Computed values

At the r²SCAN+D3(BJ) level, a neutral Zr vacancy (site 1 of 2) in Hf3S9SeZr2 (space group P3m1) (45-site supercell) shows a mean radial displacement of the defect's first coordination shell (positive outward) of -0.239 Å and a maximum atomic displacement in the host lattice of 1.023 Å.
At the DFT (PBEsol) level, Se-site Sn (next to 2 Cu and 2 Ge) in orthorhombic Cu2GeSe3 (space group Imm2) (1 out of 15) (remark: doubtful: it relaxed to a cell whose proportions differ from the given one's by over 8%) shows a ΔE_sub of 0.84 eV.
At the DFT (PBEsol) level, a (10-10)-oriented slab of intermetallic Ti2Rh3Cu (around 7 Å thick, {211} surface in the parent cubic setting, substitutional Ag on the outermost Cu sites) shows a density of states N(E) averaged over approximately EF ± 0.2 eV of 0.818 states/eV per atom.
According to HSE06 hybrid DFT, the (001) facet of Hf2TaNbGe2 (hafnium tantalum niobium germanide) (space group Immm) (14.7 Å thick film) (remark: doubtful: it includes the strain energy of another functional's geometry) has a specific surface energy of 1.95 J m-2.